{"formula": "SrYO", "sg": "P1̄", "case": "neutral O monovacancy (V_O) (site 1 of 2), 36-atom simulation cell, with respect to the elemental phases", "xc": "MS1", "remark": "doubtful: it includes the strain energy of another functional's geometry", "E_form [eV]": 6.52}